Simulation summary

SbCl5 (space group P21/c), at 3 GPa; r²SCAN+D3(BJ); largest Cl–ligand distance in the first coordination shell 2.589 Å; relative volume change -14.16 %
LaTa2Si2 (space group I4/mmm, No. 139); PBEsol; cell volume per atom 19.4 Å^3/atom
TiAu6Pb (space group C2/m); PET-OMAD-S (machine-learned potential); bulk elastic modulus 92 GPa
GaAl4As2Sb3 (space group I-4m2, No. 119), -1.5% (001) biaxial strain, out-of-plane dimension fixed; r²SCAN+D4; reciprocal of the direction-averaged inverse hole effective mass 0.211 m_0; strain energy Es 5.545 meV atom⁻¹; average in-plane stress (tensile positive) -2.292 GPa
AlNi2Cu5 (space group C2/m, No. 12); vdW-DF3-opt2; N(E) within ~0.2 eV of EF 0.394 states/eV per atom
SrAg2Te2 (space group C2/c, No. 15); MACE-MPA-0 (machine-learned potential); formation energy per atom -0.71 eV per atom
CrAg5 (space group C2/m, No. 12); optB88-vdW; cell volume per atom 17.3 Å^3/atom
Ca3MgC6 (space group Pm, No. 6); HSE06; calculated Eg^dir 2.582 eV